Formula  Symmetry  Case  Method  Remark  Result
Cd$_2$NbSbO$_7$  Imma  -  HSE06  -  theoretical band gap 3.6 eV
Ag$_8$Cd$_3$MnSn$_4$Te$_{12}$S$_4$  Pm  -  r2SCAN+rVV10  -  magnetic moment per atom 0.0 μB per atom
GeV$_2$MoO$_{10}$  P4/n  -  r2SCAN+U  -  shear modulus μ 34 GPa; E-modulus 77 GPa
HgZn$_3$  P6$_3$/mmc  -  r2SCAN  -  theoretical density 9.56 g cm⁻³; ΔE vs. competing phases 88 meV atom⁻¹; cohesive energy per atom 1.13 eV/atom; total DOS at the Fermi energy 0.23 per eV per atom
Os2TaAl  Fm-3m  (211) surface  r2SCAN+rVV10  -  surface energy per unit area 3.9 J m-2
CsRuRh$_3$GeAs$_2$  Cmmm  -  r2SCAN  -  shear modulus μ 35 GPa; E-modulus 89 GPa
Ag$_2$CuPO$_4$  P1  start: r²SCAN  GW (G0W0@r2SCAN)  -  theoretical band gap 1.5 eV
Sr$_2$Th$_3$Ge$_3$C (0001)  P6$_3$/mcm  a different cut  r2SCAN  -  surface energy per unit area 1.0 J m-2
ScAg$_3$Hg$_2$  C2/m  -  r2SCAN  -  theoretical density 10.95 g cm⁻³; cohesive energy per atom 2.40 eV/atom; total DOS at the Fermi energy 0.39 per eV per atom
V3C  Cmcm  -  r2SCAN  -  theoretical density 6.38 g cm⁻³; ΔE vs. competing phases 29 meV atom⁻¹; cohesive energy per atom 5.81 eV/atom; total DOS at the Fermi energy 0.46 per eV per atom
Tl$_2$Sr$_{11}$Zn$_{23}$O$_{36}$  P1  -  HSE06  -  theoretical band gap 2.2 eV
Sc$_7$IrBr$_{12}$ (11$\bar{2}$0)  R$\bar{3}$  -  r2SCAN  -  CO adsorption energy (r2SCAN) -0.58 eV
Na3La4AgTe8  R3m  -  derived from HSE06, and from the study of doping limits (r2SCAN+rVV10, against HSE06's band edges)  -  separation of the n-type and p-type Fermi-level pinning energies 0.40 eV
Rb2HfO2F2  I4/mmm  -  r2SCAN  -  r2SCAN high-frequency relative permittivity 2.85
orthorhombic perovskite ScAlO$_3$  -  -  r2SCAN0  without LO-TO splitting  highest Γ-point phonon frequency 753 cm-1
PdIn  Pm-3m  -  r2SCAN  -  theoretical density 10.53 g cm⁻³; cohesive energy per atom 3.82 eV/atom; total DOS at the Fermi energy 0.31 per eV per atom